Computed values

Compound, Space group, Method, Conduction-band effective mass [m_e]
CeSrN2, R-3m, HSE06, 0.55